Calculated properties

With HSE06, we obtain for the cobalt niobium silicide Co2NbSi2 (space group #69) a computed bandgap of 0.00 eV.
Calculations on AlB2-type vanadium diboride with r2SCAN (remark: without LO-TO splitting) yield a highest Γ-point phonon frequency of 935 cm^-1.